Simulation summary

niobium trialuminide (NbAl3) [I4/mmm] (D0₂₂, shear (010)/[100], all other stress components relaxed) was studied in r2SCAN, where its distance between the Al-Al neighbours that the load stretches most (at 0% shear strain) equals 2.710 Å, its distance between the Al-Al neighbours that the load stretches most (at 1.4% shear strain) equals 2.729 Å, its distance between the Al-Al neighbours that the load stretches most (at 3.5% shear strain) equals 2.760 Å, its distance between the Al-Al neighbours that the load stretches most (at 7% shear strain) equals 2.815 Å, its distance between the Al-Al neighbours that the load stretches most (at 10.5% shear strain) equals 2.874 Å and its distance between the Al-Al neighbours that the load stretches most (at 14% shear strain) equals 2.938 Å.

scandium trialuminide (Al3Sc) [Pm-3m] (L12 structure, tension along [111] at a constant pressure of 4 GPa, other stresses relaxed, stress and strain taken relative to the hydrostatic state) was studied in r2SCAN, where its distance between the Al-Al neighbours that the load stretches most (at 12.5% tensile strain) equals 3.080 Å and its distance between the Al-Al neighbours that the load stretches most (at 15% tensile strain) equals 3.128 Å.